Computed values

1. the reaction Ru(EtCp)* → Ru(cyclo[C(CHCH3)CHCHCHCH])* + H* on Ru(0001): harmonic transition-state theory on rev-vdW-DF2 (remark: this method missed its lab check on barriers) lg(k_fwd/s⁻¹) at 200 °C 6.3, lg(k_fwd/s⁻¹) at 300 °C 7.3, lg(k_fwd/s⁻¹) at 400 °C 8.1, log10 of the reverse rate constant in s⁻¹ at 300 °C, per site at unit coverages 5.7
2. the reaction Mo(CH2CHCH2)(Cp)* → Mo(Cp)* + CH2CHCH2* on Mo(321): harmonic transition-state theory on r2SCAN+rVV10//rev-vdW-DF2 (remark: the same calculation in rev-vdW-DF2 missed its lab check on barriers) lg(k_fwd/s⁻¹) at 200 °C 1.2, lg(k_fwd/s⁻¹) at 300 °C 3.4, lg(k_fwd/s⁻¹) at 400 °C 5.0, log10 of the reverse rate constant in s⁻¹ at 300 °C, per site at unit coverages 1.8